Simulation summary

trigonal Ge2Si5C (space group P3m1, trigonal), In atom occupying a Si lattice site (site 3 of 5), 1 out of 20 by AM05 -> DOS near EF (about ±0.4 eV) 0.138 states/eV per atom
orthorhombic ordered In0.5Ga0.5As0.625Sb0.375 (space group Amm2, orthorhombic), Ge atom occupying a Sb lattice site (site 2 of 2), 1 out of 6 by rev-vdW-DF2 (remark: doubtful: it includes the strain energy of another functional's geometry) -> ΔE_sub 0.4 eV
CrPd4 (space group I4/m) by r2SCAN+rVV10 (remark: not the ground state) -> magnetic moment per atom 0.7 μ_B/atom
ScHfZr6 (space group Amm2) by DFT (PBEsol) -> formation energy 0.0 eV per atom
trigonal Ga3AlNP3 (space group P3m1, trigonal), neutral Ga interstitial, 32-atom simulation cell by PBEsol0 (remark: doubtful) -> total magnetic moment per cell 0.500 Bohr magnetons, maximum site-projected spin moment 0.150 Bohr magnetons
tetragonal MgIn2Bi (space group P4/mmm, tetragonal), neutral C interstitial defect, 32-atom simulation cell by HSE12s -> DOS near EF (about ±0.4 eV) 0.372 states/eV per atom
tetragonal Rh3Al (100) surface (space group I4/mmm, tetragonal), 5.7 Å thick film by HSE06 hybrid DFT (remark: doubtful: the k-mesh, or the interpolation on it, may be too coarse) -> WF 4.9 eV
SrVZnF6 (space group P312) by PET-OMat-S (machine-learned potential) -> bulk modulus B0 65 GPa
MnAl3 (space group P42/mnm), (100) surface, 12.4 Å film by r2SCAN meta-GGA -> DOS near EF (about ±0.2 eV) 0.305 states/eV per atom, spin polarization ratio near the Fermi energy 34.50 %, maximum site-projected spin moment 4.046 Bohr magnetons
rhombohedral SrAu2Cu (10-10) surface (space group R-3m, rhombohedral), 5.1 Å thick film by DFT (PBEsol) -> WF 3.3 eV
hexagonal La2Zn3Al6 (10-10) surface (space group P-62m, hexagonal), 13.4 Å thick film by HSE06 hybrid DFT -> WF 3.7 eV
tetragonal Ba2LaTi2O7 (space group I4/mmm, tetragonal), neutral O-site vacancy (site 2 of 3), supercell size: 24 atoms, reference: pure elements by HSE06 hybrid DFT (remark: doubtful: it includes the strain energy of another functional's geometry) -> ΔEf 6.3 eV
tetragonal Ir2Co3 (space group I4/mmm, tetragonal), Pd atom occupying an Ir lattice site, 1 out of 10 by MACE-MPA-0 (machine-learned potential) -> ΔE_sub 0.4 eV
rhombohedral Zr3NO (0001) surface (space group R-3, rhombohedral), 20.8 Å thick film by WC -> calculated band gap 0.0 eV
Sc4IrCo2 (space group R-3m), neutral Ir-on-Sc antisite (11-fold site), 28-atom cell by DFT (PBEsol) -> DOS near EF (about ±0.4 eV) 0.660 states/eV per atom
trigonal ScIn5N6 (space group P3m1, trigonal), neutral In-site vacancy (site 5 of 5), 36-atom simulation cell by MVS -> total magnetic moment per cell 2.904 Bohr magnetons, maximum site-projected spin moment 0.580 Bohr magnetons
tetragonal YFe2SiP (space group I4mm, tetragonal), Pt atom occupying a Fe lattice site, 1 out of 10 by r2SCAN meta-GGA -> lattice parameter along the a axis 3.886 Å, lattice constant c 9.505 Å, average nearest-neighbor distance at the 4-coordinate dopant site 2.374 Å, atomic volume change ΔΩ/Ω0 1.575 %
tetragonal ScV2Ga4 (101) surface (space group I4/mmm, tetragonal), 4.0 Å thick film by PET-OMAD-S (machine-learned potential) -> surface formation energy 1.5 J/m^2
tetragonal Nb6WPd (100) surface (space group I4/mmm, tetragonal), 6.9 Å thick film by HSE12 -> DOS near EF (about ±0.2 eV) 0.858 states/eV per atom
orthorhombic Pd2Bi (010) surface (space group Cmc21, orthorhombic), 18.2 Å thick film by r2SCAN meta-GGA -> DOS near EF (about ±0.2 eV) 0.403 states/eV per atom
orthorhombic Sc2WBiO8 (010) surface (space group Cmmm, orthorhombic), 10.3 Å thick film by TASK -> WF 5.8 eV
Ruddlesden-Popper Sr3Fe2O6 (101) surface, 3.7 Å thick film by HSE06 hybrid DFT (remark: not the ground state; doubtful: this k-mesh is coarse for a metal) -> conduction band minimum below the vacuum level 2.0 eV
CaScSe2, film with its surfaces parallel to the (100) planes, ~8 Å thick ({110} of the parent cubic lattice) by WC -> WF 2.6 eV
cubic SrLaCoH6 (110) surface (space group F-43m, cubic), 5.1 Å thick film by DFT (PBEsol) -> DOS near EF (about ±0.2 eV) 0.353 states/eV per atom, spin polarization ratio near the Fermi energy 24.63 %, maximum site-projected spin moment 0.060 Bohr magnetons
orthorhombic Y2Cu2Ga (space group Cmmm, orthorhombic) by r2SCAN meta-GGA -> DOS near EF (about ±0.2 eV) 0.584 states/eV per atom
SrCaTi2O6 (space group I-42m), (100) surface, 5.4 Å film by DFT (PBEsol) -> surface formation energy 0.9 J/m^2
Sc3AsS (space group P21/m) by SG4 -> DOS near EF (about ±0.4 eV) 0.706 states/eV per atom
tetragonal Ta4Pt (100) surface (space group I4/m, tetragonal), 3.5 Å thick film by r2SCAN+D3(BJ)+SOC -> WF 3.7 eV
monoclinic ordered SiS1.5Se0.5 (space group Cm, monoclinic) by HLE17 -> calculated largest energy gap near the Fermi level 3.257 eV, calculated HOMO-LUMO energy gap ΔEHL 3.257 eV
tetragonal ZrGeO4 (space group I41/a, tetragonal), Rh atom occupying a Zr lattice site, 1 out of 8 by r2SCAN+rVV10 -> calculated largest energy gap near the Fermi level 1.443 eV, calculated HOMO-LUMO energy gap ΔEHL 0.462 eV
tetragonal FeCo3 (100) surface (space group I4/mmm, tetragonal), 7.0 Å thick film by HSE06 hybrid DFT -> calculated band gap 0.0 eV
TiTaCr4 (space group F-43m), Zr substituting for Ti, 1 in 4 by HSE06 hybrid DFT -> DOS near EF (about ±0.4 eV) 0.408 states/eV per atom